Simulation summary

r2SCAN meta-GGA run on non-crystalline InGaZnO₄ formed by cooling at 270 kelvin per picosecond, In atom (neighbours O at 2.07, 2.08, 2.15 and 2.17 Å; nearest metal Zn at 2.91 Å; 4.4 Å from the defect) at an O vacancy (charge +1; the missing O was bonded to 2 In and 1 Ga; nearest metals In at 2.0 Å, In at 2.1 Å, Ga at 2.3 Å, Ga at 3.5 Å and In at 3.8 Å) (remark: not checked against measurements; a learned potential made the glass; this method's Ga and In couplings were 30 to 70% too small in two measured radicals; the isotropic part lacks core polarization; this form is never the stable one in HSE06) finished: isotropic ¹¹⁵In hyperfine coupling = 188 MHz, principal ¹¹⁵In hyperfine value (smallest in size) = 185 MHz, principal ¹¹⁵In hyperfine value (middle in size) = 186 MHz, principal ¹¹⁵In hyperfine value (largest in size) = 192 MHz